First-principles data

compound; space group; case; method; result
cubic CrHf₃N₄; #221; -; DFT-LDA; "density of states N(E) averaged over approximately E_F ± 0.2 eV 0.346 states/eV per atom; spin polarisation in the vicinity of the Fermi level 5.03 %; largest on-site spin moment 2.475 μB"
rhombohedral ZnHgSSe; #160; +1% biaxial strain parallel to (0001); GGA-PBEsol; "strain energy 1.286 meV atom⁻¹; direction-averaged in-plane stress σ_ip (positive for tension) 0.914 GPa"
tetragonal TiHfSrBaO₆; #129; -2.25% biaxial strain parallel to (001); GGA-PBEsol; "strain energy 17.92 meV atom⁻¹; direction-averaged in-plane stress σ_ip (positive for tension) -9.877 GPa"
monoclinic SnGeSi₂O₈; #6; -2.25% biaxial strain parallel to (100); GGA-PBE; calculated smallest direct gap 2.577 eV